Calculated properties

Zr₂₇O₄₉ (P3m1), -0.8% biaxial strain in the (11-20) plane by DFT-PBEsol (remark: doubtful: this method may have relaxed the cell to another structure than the given one) → density of states within about 0.4 eV of the Fermi level 0.166 states/eV per atom
NbVO₄ (Pmc2₁) by PBEsol+SOC → density of states within about 0.4 eV of the Fermi level 0.552 states/eV per atom, largest spin moment on one atom 1.598 μB, largest orbital moment on one atom, in size 0.037 μB
PdCrO₄ (Cmmm), spins 120° spiral by DFT-PBEsol → density of states within about 0.4 eV of the Fermi level 0.424 states/eV per atom, largest spin moment on one atom 1.474 μB, energy relative to the parallel start 2.710 meV per Cr atom
CaPd₄O₈ (R3̄m), on the lattice of BaPd4O8 by DFT (LDA) → density of states within about 0.4 eV of the Fermi level 0.721 states/eV per atom
C₁₂H₁₂Cl₄AuN₂ (P1̄), at 0.5 GPa by DFT (LDA) → density of states within about 0.4 eV of the Fermi level 0.119 states/eV per atom
Ti2TaNbCo12 (P4/mmm) by HSE12 → density of states within about 0.4 eV of the Fermi level 0.189 states/eV per atom
CrCo (Pm3̄m) by r²SCAN-L (remark: doubtful) → density of states within about 0.4 eV of the Fermi level 0.840 states/eV per atom, spin polarisation near the Fermi level 77.79 %, largest spin moment on one atom 1.853 μB
manganese aluminum (MnAl) (P4/mmm), spins parallel by DFT (LDA) → density of states within about 0.4 eV of the Fermi level 0.655 states/eV per atom, spin polarisation near the Fermi level -34.96 %, largest spin moment on one atom 2.051 μB; vs lab value: MnAl (τ, P4/mmm): ordered moment 1.94 μB (for Mn)